Calculated properties

## KNa2YCl6 (space group R-3, no. 148)
LDA results
remark: doubtful: it includes the strain energy of another functional's geometry
E_mix (ref. K3YCl6 and Na3YCl6, both R-3): 9.080 meV atom⁻¹

## K2NaYCl6 (space group R-3, no. 148)
WC results
remark: doubtful: the cell and its end members may not have kept one structure
E_mix (ref. K3YCl6 and Na3YCl6, both R-3): -6.967 meV atom⁻¹